Simulation summary

Formula  Case  Method  Remark  IR intensity per cell with the field normal to the surface [km/mol]
Ru(0001) with no preadsorbed species  band of the symmetric C-H stretch of CH3 bonded to O (one mode per cell) at the reacting site before the step OMe* → O* + CH3* (earlier: OMe is adsorbed alone), cell area 1.0 nm²  r2SCAN+rVV10  not checked against measurements  22